First-principles data

[rev-vdW-DF2] dissociation of adsorbed CH3C(C)NCCHN into adsorbed CH3C(C)NC and HCN on mixed Al/Co-terminated CoAl(110) precovered with 14.3 aluminum atoms per nm², 0.91 nm² cell (remark: this method missed its lab check on clean surfaces' barriers; the barrier may be too high, as the path starts above the reactants' lowest state; the surface itself rearranges; the barrier may be too low, as DFT didn't follow the whole path): reverse activation barrier from the separately adsorbed products = 1.13 eV, energy of the transition state less that on the clean surface, both relative to the gas = 0.72 eV
[r2SCAN with HSE06 band edges] ordered Ga0.125Al0.875N (space group Cm), potassium-for-aluminum substitution, an ordered alloy, on the 2a site with 4 N neighbours at a mean 1.90 Å, in the growth that favours it most, with chemical potentials relative to the elements of -0.18 eV for K and -2.23 eV for Al (remark: a lower state may be missing; not converged with the cell's size; not checked against measurements): formation energy with Fermi level at valence band top (charge -2) = 11.48 eV, formation energy with Fermi level in mid gap = 6.25 eV
[r2SCAN molecular dynamics] (100)-oriented molybdenum with 7.6 × 10¹⁴ sulfur atoms/cm² added to its bare surface, recoil ejection of Mo from the surface, kick along the outward normal to the Mo atom, which has 9 Mo-Mo and 4 Mo-S bonds to the surface and lies 1.25 Å below the highest atom, 0.79 nm² cell at 0 K (remark: not checked against measurements): outward kinetic energy left to the Mo once it has escaped (estimated after a recoil of 8.432 eV) = 0.07 eV, outward kinetic energy left to the Mo once it has escaped (estimated after a recoil of 8.896 eV) = 0.50 eV, outward kinetic energy left to the Mo once it has escaped (estimated after a recoil of 9.802 eV) = 1.47 eV
[HSE06] substitutional nitrogen (N_O) near the interface in an amorphous Al2O3-on-InGaZnO4 stack, both layers amorphous, 6.6 Å into the amorphous InGaZnO4 from interface 2, at a site bonded to 2 Ga + 1 In + 1 Zn (remark: one site in one model; a metastable level; the glass itself may hold the carrier; includes a wider rearrangement of the stack; not converged with the cell's size; an unsure charge correction; this method missed its lab check): transition level above valence band of amorphous InGaZnO4 (+5/+4) = 2.35 eV, transition level below conduction band of amorphous InGaZnO4 (+5/+4) = 0.27 eV, transition level above valence band of amorphous Al2O3 (+5/+4) = 2.29 eV, transition level below conduction band of amorphous Al2O3 (+5/+4) = 3.15 eV
[r2SCAN] amorphous In-Ga-Zn oxide (In:Ga:Zn = 2:3:1), Ga atom (with a share of the trapped electrons; neighbours O at 1.93, 1.95 and 1.99 Å; nearest metal Zn at 2.51 Å; 1.77 Å from the defect) at an O vacancy with one H 3.9 Å away (charge -1; as H on metal; the missing O was bonded to 1 In, 2 Ga and 1 Zn; the metals nearest to the vacant site are Zn at 1.5 Å, Ga at 1.8 Å, Ga at 2.1 Å, Zn at 2.6 Å and In at 3.6 Å) (remark: a learned potential made the glass; metals trap two of the electrons, and in HSE06 such forms are almost never as stable as charge +1): gain of s electrons in the atom's sphere (relative to the same atom without the defect) = 0.21
[PBEsol] interfacial F in the coincidence cell of Cu(111) on Ta-terminated trigonal Ta2N(0001), one solute atom per 0.72 nm², matched at 13:9 surface cells, rotated by 13.9°, Ta2N strained by -1.2% and -1.2% (remark: the same calculation in r2SCAN missed its lab check; an idealized interface, with no sites tried inside the Ta2N; the conductor would break within itself first): Rice-Wang change in the work of separation per solute atom (negative if embrittling) (solute on the Ta2N fracture surface) = -2.97 eV
[RPBE on r2SCAN geometries] Ta (space group P4_2/mnm), dissolved Fe (remark: the same calculation in r2SCAN missed its lab check): equilibrium activation energy of diffusion as an interstitial, from its most stable site = 2.72 eV
[r2SCAN] tungsten carbide WC (space group P-6m2), gold-for-carbon substitution (remark: not checked against measurements): solution energy (against bulk Au and diamond) = 9.97 eV
[HSE06] wurtzite BeO (space group P63mc), Na on Be's site: distance from the Na atom to its nearest neighbour, O (charge +1) = 1.99 Å, displacement of the Na atom from the lattice site (charge +1) = 0.11 Å, distance from the Na atom to its nearest neighbour, O (charge 0) = 1.98 Å, displacement of the Na atom from the lattice site (charge 0) = 0.11 Å, distance from the Na atom to its nearest neighbour, O (charge -1) = 1.98 Å, displacement of the Na atom from the lattice site (charge -1) = 0.03 Å
[one-shot HSE06 on r2SCAN+rVV10 orbitals and geometries] antipolar o-Hf0.5Zr0.5O2 (211) film (Pbca, freestanding, 5 cation layers thick), indexed on a 10.0 × 5.2 × 5.1 Å cell, Hf and Zr in alternate planes, with 3 HF taken up on each face per 90 Å² cell (remark: not checked against measurements; sensitive to the arrangement of H; the k-mesh can miss a band edge): electron affinity (from the bulk band edge, face with the higher vacuum level) = 2.98 eV, electron affinity (from the bulk band edge, face with the lower vacuum level) = 2.29 eV
[r2SCAN+rVV10] bare Ru(0001), band of the skeletal bend at N bonded to two C and Ru (mixed with the skeletal bend at Ru bonded to N and 9 Ru; one mode per cell) at the reacting site after the step SiH3(NiPr2) → SiH3* + NiPr2*, 1.0 nm² cell (remark: such values missed their lab check in r2SCAN+rVV10; the product may have lower forms): harmonic wavenumber = 541 cm-1, harmonic wavenumber with D in place of H = 501 cm-1
[RPBE//r2SCAN+rVV10] GaAs(100)-(2×2), ending in As dimers with one H each, etch step *Ga + *AsH + HF(g) + NH3(g) → *Ga-F + *AsH-H + NH3(g) (HF splitting its H-F bond over Ga and AsH, with NH3 as the proton's relay), 1.28 nm² cell (remark: not checked against measurements): co-adsorption energy of both molecules before reaction (negative if bound) = -0.32 eV, reaction energy (from the separated reactants to the separated products) = -0.09 eV, reaction energy (from the separated reactants to the adsorbed products, before desorption) = 0.01 eV, desorption energy of the gaseous product = -0.09 eV